Computed values

The 11 O atoms (those within 4 Å of the defect) at an O vacancy (charge 0; the missing O was bonded to 3 In and 1 Zn; nearest metals In at 2.1 Å, In at 2.1 Å, Zn at 2.6 Å, In at 2.9 Å and Zn at 3.7 Å) in amorphous indium gallium zinc oxide with an atomic ratio of In:Ga:Zn = 10:1:1 was studied in r2SCAN meta-GGA (remark: not checked against measurements; a learned potential made the glass), where its mean initial-state O 1s binding-energy shift (relative to the same atoms without the defect) equals -0.05 eV. Within r2SCAN meta-GGA, an O atom (bonded to 4 In; 2.99 Å from the defect) at an O vacancy (charge +2; the missing O was bonded to 4 In; nearest metals In at 2.2 Å, In at 2.4 Å, In at 2.7 Å, In at 2.7 Å and In at 3.3 Å) in a-InGaO (In:Ga = 3:1) (remark: not checked against measurements; a learned potential made the glass; includes a lasting rearrangement of the glass; without the cell's charged background, about 0.2 eV higher per unit of positive charge; with the core hole its sign may differ) is found to have an initial-state O 1s binding-energy shift (relative to its element's mean in the defect-free film) of 0.09 eV and an initial-state O 1s binding-energy shift (relative to the same atom without the defect) of 0.09 eV. Within harmonic transition-state theory on r²SCAN+rVV10//rev-vdW-DF2, the elementary step WOCl4* → WOCl3* + Cl* on Si-terminated WSi2(112) (tetragonal phase) at an initial Cl* coverage of 6.4 nm⁻² (1.24 nm² surface supercell) (remark: the same calculation in rev-vdW-DF2 missed its lab check on clean surfaces' barriers; the surface itself rearranges; the layer has a lower arrangement that the search missed; may include a further rebuilding of the surface; only an estimate, as no saddle converged; may be too fast, as any rise to the separated fragments isn't counted) is found to have a log10 of the forward rate constant in s⁻¹ (200 °C) of 5.9, a log10 of the forward rate constant in s⁻¹ (300 °C) of 7.1 and a log10 of the forward rate constant in s⁻¹ (400 °C) of 8.0. A surface O atom (bonded to 3 La, and to Al of the adsorbate; 0.4 Å below the adsorbate-free surface's top heavy atom) beside the adsorbed product of the step O-H* + O-AlMe2* → (O)2AlMe* + CH4 (earlier: AlMe3 monomer binds at O-H and loses Me as CH4) on hydroxyl-terminated hexagonal La2O3(0001) with a surface OH density of 10.0 nm⁻² (coverage = 0.83/nm2) was studied in HSE06 ΔSCF on r²SCAN+rVV10 geometries (remark: its lab check passed, but had no case like this; one of several forms of this termination; the surface is metastable, as it has a lower form; the substrate's O line converged slowly; the product may have lower forms; a little less sure, as it converged slowly), where its core-level O 1s binding-energy shift (relative to the substrate's own line) equals 0.60 eV. Within RPBE, Mg at the Σ13 (31-40)[0001] symmetric tilt grain boundary in hcp Ru (one solute atom per 0.83 nm²) (remark: only its sign in r2SCAN was checked against measurements; the host has moments that may be an artifact) is found to have a Rice-Wang change in the work of separation per solute atom (negative if embrittling) (solute left where the cleavage finds it) of -0.62 eV. Within HSE06 hybrid DFT, C on O's site next to Sn on In's site in bixbyite In2O3 (space group Ia-3) (charge 0, spin 1/2, on the In site with 6 O at a mean 2.18 Å, about C1 symmetry, nucleus: Sn with 5 O at 2.09 to 2.16 Å and 1 C at 2.12 Å, part of the defect, 2.12 Å from the atom with the most spin) (remark: the isotropic part lacks core polarization) is found to have a principal ¹¹⁹Sn hyperfine value (smallest in size) of 517 MHz, a principal ¹¹⁹Sn hyperfine value (middle in size) of 531 MHz and a principal ¹¹⁹Sn hyperfine value (largest in size) of 548 MHz. Within rev-vdW-DF2 with HSE06 band edges, Cu on Pb's site in rock-salt PbSe (space group Fm-3m) (with the pure elements as reservoirs) (remark: not checked against measurements) is found to have a formation energy with Fermi level in mid gap of 1.35 eV and a most stable charge with Fermi level in mid gap of -1 e. An unsupported (001) film with a thickness of 0.57 nm, made of TaP (space group No. 109) (4 atomic layers thick, inequivalent surfaces, Ta-terminated top covered by an ordered nitrogen overlayer at 9 atoms nm⁻², T = 300 K, current ∥ the less conductive in-plane ⟨100⟩ axis) was studied in r2SCAN meta-GGA (remark: not checked against measurements; for the clean film: magnetic here, unlike the bulk, perhaps spuriously; for the clean film: functionals differ widely on its moments), where its ratio to the clean film's ballistic conductance (along the same crystal direction) equals 1.87. A Si atom (bonded to 3 O at 1.63 to 1.67 Å and 1 Si at 2.37 Å; 1.4 Å from the defect's centre; 2.5 Å into the amorphous SiO2 from the interface) at an O vacancy (charge 0; 3.1 Å into the amorphous SiO2 from the interface) in a stack of bilayer of a-Al2O3 on top of a-SiO2 was studied in r²SCAN ΔSCF on HSE06 geometries (remark: atoms' shifts narrowly missed their lab check; one small model of the interface; the frozen core made Si's shifts 12% too large in test molecules), where its core-level Si 2p binding-energy shift (relative to the same atom without the defect) equals -0.69 eV. gas-phase protolytic ligand exchange between YCl3 and (CH3)2NNH2 forming Y(CH3N(CH3)NH)Cl2 and HCl was studied in ωB97X-D3(BJ), where its Y-Cl distance (reacting bond in the first reactant) equals 2.43 Å, its Y-Cl Mayer bond order (reacting bond in the first reactant) equals 1.02, its Hirshfeld charge on the Y in the first reactant equals 0.87 e, its H-N distance (reacting bond in the second reactant) equals 1.01 Å and its H-N Mayer bond order (reacting bond in the second reactant) equals 0.99. Within r2SCAN meta-GGA, a free-standing 0.48 nm thick (110) film of ZrSi2 (space group Cmcm) (8 atomic layers, both faces Si-terminated and cut 0.37 Å above the next Si layer, 300 K, current along [001]) (remark: not checked against measurements; partly reconstructed from the ideal cut) is found to have a ballistic conductance per width of 3.02 G₀/nm, a ballistic conductance per cross-sectional area of 0.490 ×10¹⁵ S/m², a ratio to the bulk's ballistic conductance per area of 1.31 and a ratio to the bulk's conductivity (at the same constant relaxation time) of 1.09. an added W atom in a-Ta3N5 (total charge +3, E_F halfway between the band edges, sample mean over cells with the metal at each cell's lowest-energy site) was studied in r2SCAN meta-GGA (remark: not checked against measurements; a learned potential made the glass; charge or spin leaves the guest in some cells; the glass settled further in some cells; an electronic state is unsure), where its solution energy (against bulk W) equals -2.99 eV and its solution energy (against a free W atom) equals -10.91 eV. Within r²SCAN+rVV10, a surface O atom (bonded to H and Ga, and to Zr of the adsorbate; 0.2 Å below the adsorbate-free surface's top heavy atom; one of 2 alike) beside the adsorbed product of the step O-H* + ZrCl4 → O-ZrCl3* + HCl on hydroxylated β-Ga2O3(010), with 5.8 terminal OH and 5.8 bridging OH per nm² (coverage 0.73 per nm²) (remark: the product may have lower forms) is found to have a bond length O-H of 0.96 Å, a bond length O-Ga of 1.92 Å and a bond length O-Zr (to the adsorbate) of 2.15 Å. An ordered monolayer of the carboxylic acid C3H6O2 (R-COOH → RCOO* + ½ H2, R = ethyl) on Ag(111) (clean surface) (surface density 3.97 molecules per nm², 2 in each cell) was studied in rev-vdW-DF2 (remark: this kind of calculation missed its lab check), where its monolayer thickness (from the uncoated surface's top atom to the molecules', not counting H) equals 4.4 Å. Within DFT (PBEsol), the band of the skeletal bend at Hf bonded to three N and O (mixed with the torsion of CH3 bonded to N; skeletal bend at N bonded to two C and Hf; one mode per cell) at the reacting site after the step O-H* + Hf(NMe2)4 → O-Hf(NMe2)3* + HNMe2 on Si0.5Ge0.5(100), dimers OH-terminated on Si and H-terminated on Ge, alternating sides along the row (1.2 nm² supercell) (remark: one random arrangement of the alloy; the product may have lower forms) is found to have a harmonic wavenumber of 290 cm-1. A Ge atom occupying a Si lattice site complexed with a Ge atom occupying a Si lattice site in β-Si3N4 (overall spin moment 1 μB when the defect charge is -1, 0 μB when it is -2, metastable arrangement when it is -2) was studied in HSE06 hybrid DFT (remark: one charge is never the lowest (negative U); such values missed their lab check), where its relaxation energy (charge -1, from the geometry of charge -2) equals 1.58 eV, its Huang Rhys factor (charge -1, from the geometry of charge -2) equals 38, its effective phonon energy (charge -1, along the -1/-2 configuration coordinate) equals 37 meV, its relaxation energy (charge -2, from the geometry of charge -1) equals 1.31 eV, its Huang Rhys factor (charge -2, from the geometry of charge -1) equals 29 and its effective phonon energy (charge -2, along the -1/-2 configuration coordinate) equals 41 meV. the surface reaction H2(ads) + Cl(ads) → HCl(ads) + H(ads) on Mo(321) bearing 7.2 preadsorbed Cl per nm² (1.11 nm² surface supercell) was studied in optB88-vdW//rev-vdW-DF2 (remark: the same calculation in rev-vdW-DF2 missed its lab check on clean surfaces' barriers; the barrier may be too high, as the path starts above the reactants' lowest state), where its activation barrier from the separately adsorbed reactants equals 1.65 eV and its reverse activation barrier from the separately adsorbed products equals 0.59 eV. Within r²SCAN+rVV10, a loss peak (mostly the antisymmetric C-H stretch of CH3 bonded to O) in the infrared difference spectrum (after less before, reacting groups only, field normal to the surface, 20 cm-1 line width) of the step O-Hf(OMe)3* + H2S → O-Hf(OMe)2(SH)* + MeOH (earlier: Hf(OMe)4 monomer binds at O-H and loses OMe as MeOH) on Q³ α-cristobalite SiO2(101) surface (4.9 SiOH nm⁻²) (1.6 nm² supercell) (remark: not checked against measurements; the product may have lower forms) is found to have an infrared intensity lost (per cell, as that of one line of the same height) of 13 km/mol. the aqueous cleavage of the Si-N bond of Si(OSiH3)2(NH2)-NHSiH3 (a cluster model of silicon oxynitride) by H2F3⁻ (3 further explicit waters, etchant at 1 mol/L, associative path) was studied in ωB97M-V/SMD//B3LYP-D4 (remark: this method missed its lab check; probably overstates the barrier, as another protonated group would leave first; ωB97M-V's Si-N barriers are far below those from measured etch rates), where its gas-phase electronic part of the Gibbs energy barrier at 25 °C equals 77.0 kJ/mol, its continuum solvation part of the Gibbs energy barrier at 25 °C equals -38.2 kJ/mol, its zero-point part of the Gibbs energy barrier at 25 °C equals 8.8 kJ/mol, its thermal enthalpy part of the Gibbs energy barrier at 25 °C equals -1.7 kJ/mol and its entropic (-TΔS) part of the Gibbs energy barrier at 25 °C equals 3.8 kJ/mol. Within BEEF-vdW on rescaled rev-vdW-DF2 geometries, outward diffusion of O at the N-terminated ε-TaN(10-11) surface (the most weakly bound atom of an adsorbed layer of 9.5 O atoms/nm² (8 per cell), with the others left on the surface, from its most stable site up to 2.15 Å deep to that on the surface) (remark: not checked against measurements; the layer reconstructs the surface, and other reconstructions may be lower; a whole plane shifted sideways, so it may depend on the slab's size; the highest saddle may be that of a move along the surface; the saddle leads to a state with a displaced host atom; not the effective barrier, as the route passes a lower minimum that would trap the atom) is found to have an energy of the saddle point relative to the starting site (without zero-point energy) of 1.76 eV. interstitial H in amorphous SnO2 (156-atom sample no. 5, Fermi level at the conduction band minimum, against ½H2) was studied in HSE06 hybrid DFT (remark: a learned potential made the glass; the activation energy is too high, to judge by measurements on In-Ga-Zn oxides), where its lowest formation energy plus long-range migration barrier (charge +1) equals -0.56 eV. gaseous IrH(CO)3 (name: tricarbonylhydridoiridium) was studied in binary-encounter-Bethe (BEB) theory on G0W0 levels//ωB97X-D3(BJ) (remark: not checked against measurements), where its total electron-impact ionization cross section at 10 eV equals 0.348 Å², its total electron-impact ionization cross section at 12 eV equals 1.28 Å², its total electron-impact ionization cross section at 15 eV equals 2.81 Å², its total electron-impact ionization cross section at 20 eV equals 5.70 Å², its total electron-impact ionization cross section at 30 eV equals 10.5 Å² and its total electron-impact ionization cross section at 50 eV equals 14.7 Å². Within harmonic transition-state theory on rev-vdW-DF2, H2* → 2 H* on F-precovered Ir(211) (14.6 F/nm²) (1.09 nm² surface supercell) (remark: this method missed its lab check on clean surfaces' barriers; the layer has a lower arrangement that the search missed; the layer rearranges into a higher form than its reference, and a lower one may exist; getting through the layer probably has a higher barrier) is found to have a log10 of the forward rate constant in s⁻¹ (200 °C) of 8.0, a log10 of the forward rate constant in s⁻¹ (300 °C) of 8.3, a log10 of the forward rate constant in s⁻¹ (400 °C) of 8.5 and a log10 of the reaction probability per collision from the gas (300 °C, if the layer doesn't block it) of -3.1. Ge on C's site next to N on C's site in C (space group Fd-3m) (charge 0, spin 1/2, about Cs symmetry, nucleus: Ge with 1 N at 1.73 Å and 3 C at 1.77 to 1.79 Å, part of the defect, 2.69 Å from the atom with the most spin) was studied in PBEsol on HSE06 geometries, where its quadrupole coupling eQVzz/h of ⁷³Ge equals -52.2 MHz and its net spin on the atom (in its Voronoi cell) equals 0.004 electrons. Interstitial C diffusion in Al3Ru2 (space group No. 139) (∥ [001], fastest axis) was studied in r²SCAN + harmonic transition-state theory (remark: not checked against measurements), where its log10 of the diffusivity in m²/s (100 °C) equals -31.6, its log10 of the diffusivity in m²/s (400 °C) equals -20.0, its log10 of the diffusivity in m²/s (800 °C) equals -14.6, its activation energy of diffusion (Arrhenius slope at 400 °C) equals 1.94 eV and its log10 of the diffusion prefactor D0 in m²/s (400 °C) equals -5.5. Within ωB97M-V//ωB97X-D3(BJ), the gas-phase protolysis MoHCp(CO)3 + HCl → MoCpCl(CO)3 + H2 (remark: this method missed its lab check on activation energies) is found to have an activation enthalpy at 298 K (from separated reactants, singlet path) of 141.9 kJ/mol. An In atom (bonded to 6 O at 2.09 to 2.37 Å) (the higher in coupling of 2 such) in amorphous indium gallium zinc oxide with an atomic ratio of In:Ga:Zn = 3:1:1 (defect-free, melt-quenched sample 6) was studied in r²SCAN with semicore states (remark: such values missed their lab check, which had only other elements; a learned potential made the glass), where its quadrupole coupling C_Q of ¹¹⁵In equals 242 MHz. Within rev-vdW-DF2, SiI2N(CH3)2(ads) → SiIN(CH3)2(ads) + I(ads) on Si-terminated Mo5Si3(110) (remark: this method missed its lab check) is found to have an activation barrier from the adsorbed reactant of 0.11 eV. Within r²SCAN ΔSCF, a Zn atom (neighbours O at 1.95, 1.97, 1.99 and 2.02 Å; nearest metal Zn at 2.90 Å; 2.44 Å from the defect) at interstitial H (charge +1; as a hydroxyl; nearest metals Zn at 2.4 Å, Zn at 2.6 Å, Zn at 3.1 Å, Ga at 3.1 Å and Zn at 3.1 Å) in a-GaZnO (Ga:Zn = 1:5) (remark: not checked against measurements; a learned potential made the glass; without the cell's charged background, about 0.2 eV higher per unit of positive charge) is found to have a core-level Zn 2p binding-energy shift (relative to its element's mean in the defect-free film) of 0.25 eV. An O atom (bonded to 3 In and 1 Ga; 3.23 Å from the defect) at an O vacancy holding one H (charge +1; as H on metal; the missing O was bonded to 2 In and 2 Ga; nearest metals Ga at 1.6 Å, In at 2.2 Å, In at 2.3 Å, Ga at 2.6 Å and Ga at 3.6 Å) in amorphous In-Ga oxide (In:Ga = 1:1) was studied in r2SCAN meta-GGA (remark: such values missed their lab check; a learned potential made the glass), where its quadrupole coupling C_Q of ¹⁷O equals -2.60 MHz and its field-gradient asymmetry η equals 0.75. atomic phosphorus adsorbed on the Al–Ni-terminated (110) surface of NiAl (P at its most stable site, 1.4 atoms/nm²) was studied in rev-vdW-DF2, where its largest displacement of a host atom equals 0.27 Å and its strain energy of the host lattice equals 0.29 eV. Within r²SCAN on r²SCAN+rVV10 geometries, a surface Hf atom (bonded to 4 O, and to 2 O of the adsorbate; 0.9 Å below the adsorbate-free surface's top heavy atom) beside intact adsorbed RuO4 on bare (001) surface of monoclinic HfO2 (coverage = 0.95/nm2) (remark: the surface is metastable, as it has a lower form; a bond of the surface opens) is found to have a Bader charge of Hf (ground state) of 2.57 e and a Bader charge of Hf (with the core hole, counting its charge) of 2.71 e.